DFT results

amorphous InGaZnO4 with a surface OH density of 6.9 nm⁻², surface O atom (bonded to Ga and In, and to Al of the adsorbate; 1.2 Å below the adsorbate-free surface's top heavy atom) beside the adsorbed product of the step O-AlMe2* + H2O → O-AlMe(OH)* + CH4 (earlier: AlMe3 monomer binds at O-H and loses Me as CH4), surface coverage 0.86 nm⁻² by r2SCAN ΔSCF on r2SCAN+rVV10 geometries (remark: its lab check passed, but had no case like this; one small patch, and a learned potential made the glass; the surface is metastable, as it has a lower form; the product may have lower forms) => O 1s core-electron binding energy (CEBE) from the adsorbate-free substrate's vacuum level on a scale anchored to one measured line 535.38 eV, O 1s chemical shift referenced to the substrate's own O 1s line 0.83 eV, initial-state O 1s chemical shift referenced to the substrate signal 0.10 eV, relaxation contribution to the O 1s chemical shift with respect to the substrate peak 0.73 eV
rutile TiO2, (101) film strained 25% of the way to the lattice of RhO2, space group P21/c, the ideal rutile cell's axes, single domain at 0 K and fixed strain by r2SCAN+rVV10 with PBEsol's Born charges and ε∞ (remark: this method missed its lab check; undoped rutile TiO2 comes out much too soft) => out-of-plane dielectric constant between fields of ±1 MV/cm 265, induced OOP polarization at a bias field of 1 MV/cm 23.39 μC/cm2, dielectric energy storage density under a field of 1 MV/cm perpendicular to the film 10.13 J/cm³
amorphous indium gallium zinc oxide with an atomic ratio of In:Ga:Zn = 3:1:2, O atom (bonded to 3 In and 1 Zn; 2.85 Å from the defect) at interstitial H (charge +1; as a hydroxyl; nearest metals Zn at 2.5 Å, Ga at 2.5 Å, In at 2.6 Å, In at 2.8 Å and In at 2.9 Å) by HSE06 on r2SCAN geometries (remark: such values missed their lab check; a learned potential made the glass) => oxygen-17 quadrupolar coupling C_Q 1.66 MHz
amorphous Si40O40N18C10H14 cell representing SiOCN with 11 at.% H, one Kr atom, TS at the diffusion bottleneck of one supercell, ring containing 9 Si, 6 N and 3 O, centred 1.64 Å from the nearest atom of the undistorted network, closest approach Kr···H 2.42 Å by r2SCAN+rVV10 (remark: the glass is a bond-switching model) => highest harmonic vibrational wavenumber of the guest in the rigid glass 170 cm⁻¹, 2nd highest harmonic frequency of the guest (host atoms fixed) 120 cm⁻¹